Calculated properties

Compound	Symmetry	Theory	Remark	Density of states within about 0.2 eV of the Fermi energy [states/eV per atom]	Largest single-site spin moment (m_max) [μ_B]	Maximum absolute site-resolved orbital moment m_orb [μ_B]
tetragonal Mn2Bi	P4/nmm	PBEsol+SOC	not the ground state	1.143	2.906	0.042